## CoPt3O6 (Cmmm)
r²SCAN+U results
magnetic moment per atom: 0.0 μB/atom

## perovskite manganese titanate, (100) facet
DFT (r2SCAN) results
specific surface energy: 1.2 J/m2

## anti-Ruddlesden-Popper Sr4P2O (I4/mmm, No. 139)
diffusion Monte Carlo on cohesion (with LDA's fixed nodes) results
atomisation energy per atom calculated with diffusion QMC: 4.03 eV/atom

## inverse Heusler Fe2CoSi (F-43m)
DFT (r2SCAN) results
volume: 11 Å³/atom

## Fe3Sn2Ge3 (P-1, No. 2)
DFT (r2SCAN) results
E_f: 0.2 eV/atom

## MnPt4Cu3 (R-3m)
DFT (r2SCAN) results
magnetic moment per atom: 0.0 μB/atom

## YNi2In (Pmma, No. 51)
revTPSS results
incompressibility: 105 GPa

## MgAs2 (Pna2_1, No. 33)
DFT (r2SCAN) results
incompressibility: 48 GPa

## Th3AlC3 (P4/mmm)
the RPA on the volume (on r²SCAN's orbitals) results
volume in the random-phase approximation: 18.96 Å³/atom

## Mn2Fe3Al4 (C2/m, No. 12)
DFT (r2SCAN) results
modulus of elasticity in shear: 68 GPa
E: 169 GPa

## SrCaSn (Pnma, No. 62), (100) facet
r²SCAN+rVV10 results
VBM depth below vacuum: 2.4 eV

## Sb2TeSe2 (R3m)
G0W0@r²SCAN (with r²SCAN's spin-orbit coupling added) results
calculated spin-orbit-corrected G0W0 minimum direct gap: 0.28 eV
calculated energy of the minimum direct gap above E_g in G₀W₀ with SO coupling: 0.00 eV